Computed values

An As-for-Ti substitution (site 2 of 2) in Ni3Ti-type TiPd3 (with 8.33% arsenic) was studied in HISS (remark: doubtful: the average over energy may be far from the value at the Fermi level itself, and can even change the other way), where its density of states within about 0.4 eV of the Fermi level equals 0.232 states/eV per atom.
A Bi-for-As substitution in ScAsS3 in No. 62 (1-in-8 replacement) was studied in rVV10, where its substitution energy equals -0.73 eV.
Within PBEsol, a (100) slab of EuCuGa3 in No. 107 (d_slab = 6.3 Å) (remark: not the ground state) is found to have a mean distance to the nearest neighbour of 2.568 Å, a distance between the film's outermost nuclei of 4.423 Å and a shortest distance between two atoms of 2.358 Å.
ordered Sb2SSe0.5Te1.5 in No. 8 was studied in HSE06+D3(BJ), where its calculated band gap equals 0.76 eV.
Ge3Si4 in No. 119 was studied in BEEF-vdW, where its calculated widest gap near the Fermi level equals 0.634 eV and its calculated gap between filled and empty levels equals 0.634 eV.
ordered Ni3Zn0.5Cd0.5O7 in No. 146 was studied in vdW-DF-C09 (remark: doubtful: it includes the strain energy of another functional's geometry), where its energy of mixing from Ni3ZnO7 and Ni3CdO7 in the R-3 structure equals 14.05 meV/atom.
Within HSE06, a La-for-Y substitution in YAlGe in No. 139 (1-in-10 replacement) (remark: doubtful: it includes the strain energy of another functional's geometry) is found to have a substitution energy of 0.20 eV.
Within r2SCAN+SOC, a (100) slab of La2Ru2Al in No. 71 (d_slab = 8.0 Å) is found to have a work function of 3.10 eV.
A (001) slab of WPtAu in No. 129 (d_slab = 12.3 Å) was studied in optB88-vdW (remark: doubtful: it includes the strain energy of another functional's geometry), where its surface energy equals 0.97 J/m2.
A nanosheet of SbSeCl in No. 12 (2 layers thick) was studied in PBEsol+D3(BJ), where its electron affinity equals 4.93 eV.
Within r²SCAN, Sc4CNSeS in No. 10 is found to have a volume of 15.4 Å³/atom.
Within rVV10, an Al-for-Sn substitution in NbSnS2Se2 in No. 164 (1-in-4 replacement) is found to have a substitution energy of -1.57 eV.